Q: What does PBEsol give for the (0 0 1) Ni3Al4 surface (space group C2/m, no. 12) (film thickness 13.6 Å)?
A: The electron work function is 4.46 eV.

As measured, CoSi2 (Fm-3m) has a work function of 4.4 eV.
Q: What does WC give for the (1 1 1) fluorite-type cobalt disilicide surface (space group Fm-3m, no. 225) (film thickness 9.2 Å)?
A: The electron work function is 5.12 eV.

Task: estimate the PBEsol result for the (11-20) molybdenum phosphide surface (space group P-6m2, no. 187) (film thickness 9.6 Å).
Answer: electron work function 4.58 eV

Task: estimate the r2SCAN result for the (010) surface of TaAl (space group Cmmm) (19.0 Å film).
Answer: electron work function 4.09 eV

Task: estimate the PBEsol result for the (10-10) delafossite copper indium oxide surface (space group R-3m, no. 166) (film thickness 4.8 Å).
Answer: electron work function 5.43 eV

Task: estimate the r2SCAN result for the (0 1 0) HfZr2CN2 surface (space group Immm, no. 71) (film thickness 9.2 Å).
Answer: electron work function 2.35 eV

Q: What does RPBE give for the (1 0 0) Sn6Ge3PbSi2 surface (space group C2, no. 5) (film thickness 6.6 Å)?
A: The electron work function is 4.44 eV.

Q: What does PBEsol give for the (0001) Fe3Ni2 surface (space group R-3m, no. 166) (film thickness 4.1 Å)?
A: The electron work function is 4.77 eV.

Task: estimate the PBEsol result for the (0 0 1) Hf2NbN3 surface (space group Immm, no. 71) (film thickness 19.0 Å).
Answer: electron work function 3.55 eV

Task: estimate the rev-vdW-DF2 result for the (1 0 0) Ru5Rh2 surface (space group C2/m, no. 12) (film thickness 13.2 Å).
Answer: electron work function 5.04 eV

Q: What does PBE give for the (1 1 1) fluorite-type platinum dialuminide surface (film thickness 10.2 Å)?
A: The electron work function is 4.24 eV.

Q: What does PBE give for a (110) surface slab of palladium (approximately 8 Å thick, with Ag on the outermost Pd sites)?
A: The electron work function is 4.48 eV.

Q: What does PBEsol give for the (11-20) NbSiC2 surface (space group R3m, no. 160) (film thickness 8.0 Å)?
A: The electron work function is 4.03 eV.

Q: What does PBE give for a (100) film of Fe2Co5 (about 8 Å thick ({310} on the underlying cubic axes), with Mn for the outermost Fe)?
A: The electron work function is 4.00 eV.

Task: estimate the PBEsol result for a (001) film of Cu (about 11 Å thick, with Au for the outermost Cu).
Answer: electron work function 5.16 eV

Task: estimate the r2SCAN result for the (1 0 0) LaSbTe surface (space group P4/nmm, no. 129) (film thickness 6.5 Å).
Answer: electron work function 4.36 eV

Task: estimate the PBEsol result for the (1 0 0) WMo surface (space group C2/m, no. 12) (film thickness 4.4 Å).
Answer: electron work function 4.55 eV

Task: estimate the TPSS result for the (1 0 0) zirconium silicon sulfide surface (space group P4/nmm, no. 129) (film thickness 16.0 Å).
Answer: electron work function 4.49 eV

Experimentally, La (P63/mmc) has a work function of 3.3 eV (value at 0 K).
Task: estimate the r2SCAN result for the (0 0 1) fcc lanthanum surface (space group Fm-3m, no. 225) (film thickness 10.3 Å).
Answer: electron work function 2.67 eV

Task: estimate the PBE result for the (0 0 1) β-zirconium monosilicide surface (film thickness 13.1 Å).
Answer: electron work function 3.54 eV

Q: What does r2SCAN give for a Ga_Se⁰ center in a sheet of gallium(II) selenide (supercell size: 36 atoms) (remark: doubtful)?
A: The electron work function is 5.13 eV.

Q: What does LDA give for the (1 1 1) L12 AuCu3 surface (film thickness 6.5 Å)?
A: The electron work function is 5.16 eV.

Task: estimate the PBE result for the (10-10) NiAs-type chromium monotelluride surface (film thickness 3.5 Å).
Answer: electron work function 4.52 eV

Q: What does LDA give for a nanosheet of HfSnSe2Te2 (space group Pm, no. 6) (2L) (remark: doubtful)?
A: The electron work function is 5.55 eV.

Task: estimate the PBEsol result for the (0 1 0) Mn2Fe3 surface (space group Fmmm, no. 69) (film thickness 3.9 Å) (remark: doubtful).
Answer: electron work function 4.99 eV

Q: What does r2SCAN give for the (0 1 0) WSiGe surface (space group Cmmm, no. 65) (film thickness 11.9 Å)?
A: The electron work function is 4.41 eV.

Task: estimate the LDA result for the (001) surface of β-MoB (space group Cmcm) (7.7 Å film).
Answer: electron work function 4.44 eV

Q: What does PBEsol give for the (11-20) IrAl3 surface (space group P63/mmc, no. 194) (film thickness 10.7 Å)?
A: The electron work function is 4.57 eV.

Task: estimate the PBE result for the (1 1 0) rock-salt indium(III) nitride surface (space group Fm-3m, no. 225) (film thickness 6.6 Å).
Answer: electron work function 4.34 eV

Measurements on ZrN (Fm-3m) find a work function of 3.9 eV.
Task: estimate the PBEsol result for the (10-10) zirconium mononitride surface (space group P63/mmc, no. 194) (film thickness 11.0 Å).
Answer: electron work function 3.43 eV

Q: What does PBE give for the (11-20) NiCu surface (space group P-6m2, no. 187) (film thickness 4.9 Å)?
A: The electron work function is 4.50 eV.

Q: What does PBEsol give for the (1 0 0) PdNiGeSi surface (space group Pmn21, no. 31) (film thickness 5.2 Å)?
A: The electron work function is 4.51 eV.